Simulation summary

Tutton salt Rb2Mn(SeO4)2·6H2O by r2SCAN+U => dNN(H–O) 0.98 Å, dNN(Se–O) 1.64 Å, dNN(Mn–O) 2.14 Å, dNN(Rb–O) 2.89 Å
Cs2Cu2Te3 [P-1] by r2SCAN+rVV10 shifted to the HSE06 gap => n∞ 2.91, high-frequency dielectric constant 8.47, refractive index at 589 nm 3.23, static electronic birefringence 1.038, birefringence Δn at 589 nm 1.625, photon energy at which the direct absorption coefficient reaches 1 μm⁻¹ 1.31 eV
AuCdRbS2 [Pcca] by r2SCAN+rVV10 => shear modulus of elasticity 8.8 GPa, Young's modulus (Y) 23.5 GPa, Poisson's ratio 0.34, crystallographic density Dx 5.73 g/cm3, bulk modulus (K) 24.0 GPa, elastic anisotropy (universal index) 1.5
CoGa2Hf3Zr3 [P-62m] by r²SCAN => electric field gradient (EFG) Vzz at hafnium nuclei 2.30 ×10²¹ V/m², EFG asymmetry parameter η at the Hf site 0.98, magnitude of the Hf quadrupole coupling constant 188 MHz, highest pure quadrupole resonance frequency of hafnium 36.0 MHz, electric field gradient (EFG) Vzz at zirconium nuclei -8.10 ×10²¹ V/m², EFG asymmetry parameter η at the Zr site 0.32
Cu4LaNi2 [I4/mmm] by r²SCAN (remark: metallic, and in good metals electrons carry most of the heat) => K/G 2.81, longitudinal speed of sound 4.67 km/s, S-wave velocity VS 2.29 km/s, vm 2.58 km/s, TD 318 K, minimal lattice thermal conductivity (k_min) 0.88 W/mK
Eu2H8Th [Immm] by r2SCAN shifted to the HSE06 gap => theoretical onset energy in excess of the band gap Eg 0.32 eV, photon energy at which the direct absorption coefficient reaches 10 μm⁻¹ 1.41 eV, optical absorption coefficient for vertical transitions at a wavelength of 589 nm 18 per μm, maximum theoretical PV efficiency for a 0.5-micrometer-thick absorber (direct absorption only) 22.0 %
Au3Ba2CaSn4 [P-4m2] by r²SCAN => free-carrier plasma frequency 3.19 eV, Fermi-surface rms average of vF 5.08 ×10⁵ m/s, ρλ 26.7 ×10⁻¹⁶ Ω m², smallest intraband plasma frequency 2.01 eV, ωp,max 3.64 eV, resistivity scaling figure of merit ρλ for the best axis 20.8 ×10⁻¹⁶ Ω m²
La2PdSi3Zn4 [P-4m2] by r²SCAN => interband contribution to ε2 at 0.5 eV 31, interband contribution to ε2 at 0.75 eV 26, interband contribution to ε2 at 1 eV 30, interband contribution to ε2 at 1.25 eV 24, interband contribution to ε2 at 1.5 eV 25, interband contribution to ε2 at 2 eV 23
AcIMgO6 [P312] by r²SCAN => mn* parallel to the (001) plane 0.63 m_0, effective electron mass in the c direction 0.56 m_0
Cl4F2NpTl2 [C2/m] by r2SCAN+rVV10 => effective valence band density of states (300 K) 1.1e+21 cm⁻³, E(VB) − E(VB−1) in the spin channel of the valence-band maximum 0.00 eV, E_VBM − E_VBM(opposite spin) 0.96 eV
F12NiP2 [P-1] by r2SCAN+U+rVV10 => theoretical bandgap 5.13 eV
Mo5SiB2 [I4/mcm] by r²SCAN => ρλ along the worst axis 11.4 ×10⁻¹⁶ Ω m²